First-principles data

Crystal; Space group; Case; Theory; Remark; Result
tetragonal Cd₄MgSeTe₄; I4̄m2; -; SOGGA; -; atomic volume 32 Å³/atom
SrAl2C2; P-3m1; -; r2SCAN; -; atomic volume 14 Å³/atom
Li3Tl2Br5; C2/m; -0.5% biaxial strain in the (001) plane; MACE-MPA-0 (machine-learned potential); -; "E(ε) − E(0) 0.160 meV/atom; average in-plane normal stress (+ tensile, − compressive) -0.175 GPa"
monoclinic BiInSe₃; P2₁/m; -; LDA; -; atomic volume 27 Å³/atom
α-lithium boron nitride; -; at p = 10 GPa; LDA; -; calculated direct gap E_g,dir 3.984 eV
tetragonal AgAu; P4/nmm; constrained to the AgIn lattice; HSE06; -; calculated VBM–CBM gap 0.0 eV
monoclinic Y₄PAsBiSb; P2/m; -; r2SCAN; -; mean density of states in a window of roughly ±0.2 eV centred on E_F 0.123 states/eV per atom
trigonal HfNbTiN₃; P312; -; HSE06; -; atomic volume 11 Å³/atom
trigonal WMo₂S₅Te; P3m1; (0001)-plane biaxial strain: +0.5%; GFN1-xTB (tight binding); doubtful: it relaxed to a cell whose proportions differ from the given one's by over 8%; frequency of the lowest Γ-point optical mode (negative values denote imaginary frequencies) 20.57 cm^-1
1T-SnSe2; P-3m1; +2% uniaxial strain along [0001], other dimensions held; r2SCAN+D3(BJ); -; "avg. NN distance r_NN 2.714 Å; distance from tin to the closest atom in its first coordination shell 2.714 Å; maximum distance from Sn to its first-shell neighbors 2.714 Å"
trigonal Ta₂Mo; P3̄m1; -; SevenNet-l3i5 (machine-learned potential); -; bulk modulus B 220 GPa
MnSi; Pm-3m; -; PBEsol+DMFT; -; "largest local d moment surviving at long times in the paramagnet 0.397 μB; max. d-shell μ_inst 1.853 μB; ratio of the quasiparticle effective mass to the band mass 1.441"
In3BNSb3; R3m; -; PET-OMat-S (machine-learned potential); -; heat of formation 0.4 eV per atom
orthorhombic SiSO; I2₁2₁2₁; -; PBEsol; -; atomic volume 18 Å³/atom
LaYAgCu; P4mm; -; PBEsol; -; "mean density of states in a window of roughly ±0.2 eV centred on E_F 0.896 states/eV per atom; mean Fermi velocity ⟨v_F⟩ 3.763 10⁵ m/s; Hill-averaged shear modulus G_H 21.98 GPa; polycrystalline Young's modulus (Hill) 59.40 GPa; elastic constant C11 82.18 GPa; elastic constant C12 56.77 GPa"
Ba3BeN2O; P4/mmm; -; SCAN; -; calculated direct gap E_g,dir 0.879 eV
trigonal TaNb₃C₂Sb₂; P3m1; -; PBEsol; -; bulk modulus B 192 GPa
monoclinic Ca₂ZnO₃; C2/m; -; HSE06; -; calculated direct gap E_g,dir 4.825 eV
rhombohedral PbCdSSe; R3m; -; PBEsol; without LO-TO splitting; highest phonon wavenumber at q = 0 (without LO–TO splitting) 203 cm^-1
monoclinic HgPb₂ZnTe₄; C2/m; -; PBEsol; -; θ_D from elastic constants 141.7 K
Cu2FeSiS4; I-42m; -; HSE06; not the ground state; atomic volume 18 Å³/atom
monoclinic LuScAu₂O₆; P2/m; (100)-plane biaxial strain: +3%; r2SCAN; -; "unit-cell parameter a 6.363 Å; b-axis lattice constant 3.325 Å; lattice constant c 6.800 Å; density ρ 8.401 g/cm^3; avg. NN distance r_NN 2.048 Å; distance from oxygen to the closest atom in its first coordination shell 1.968 Å"
cubic Cr₂MoCo; Fm3̄m; -; AM05; doubtful: it includes the strain energy of another functional's geometry; heat of formation 0.2 eV per atom
rhombohedral La₄Sc; R3̄m; at p = 2 GPa; optB88-vdW; -; mean density of states in a window of roughly ±0.2 eV centred on E_F 1.501 states/eV per atom
orthorhombic Cs₂Pb₂I₂Cl₃Br; Amm2; under +3.6% shear between [100] and [001]; CAM-B3LYP; -; "E(ε) − E(0) 0.812 meV/atom; shearing stress 0.187 GPa"
monoclinic SrNbSbO₆; Cm; -; optB86b-vdW; -; atomic volume 15 Å³/atom
orthorhombic BaPdAs₂; Cmcm; -; PET-MAD-S 1.6 (machine-learned potential); -; heat of formation -0.9 eV per atom
Sc2Ni2Ge; Immm; -; r2SCAN; -; heat of formation -0.7 eV per atom
CoNiGeSi; Pmn21; on the lattice of IrNiGeSi; r2SCAN; -; "λ_ep 0.274; electron mean free path at 300 K 7.082 nm"
monoclinic Ta₂Nb₂Pt; Cm; -; r2SCAN+SOC; -; atomic volume 17 Å³/atom
orthorhombic RuZn₂Pd; Cmmm; -; HSE06; -; mean density of states in a window of roughly ±0.4 eV centred on E_F 0.631 states/eV per atom
orthorhombic Ca₂SnSe₂S; Imm2; -; LDA; -; atomic volume 24 Å³/atom